DFT (PBEsol) gives TaNbP2 (C2) (C2 order) an energy relative to the Pc order with 38% unlike pairs of -0.152 meV/atom.